DFT results

monoclinic S₃Se₅Sn₃V (Pm), isolated sheet, 1-layer / optPBE-vdW / work function Φ 5.79 eV